## palladium phosphide (Pd5P) (Cmcm), (130) surface
PET-MAD (on structures that it relaxed, not DFT) results
barrier to splitting gaseous CH4 by a learned potential, which relaxed the structures: 0.64 eV
barrier to splitting adsorbed CH4 by a learned potential, which relaxed the structures: 0.90 eV

## AcPt3Al2 (P6/mmm), (11-21) surface
PET-MAD (on structures that it relaxed, not DFT) results
barrier to splitting gaseous CH4 by a learned potential, which relaxed the structures: 0.80 eV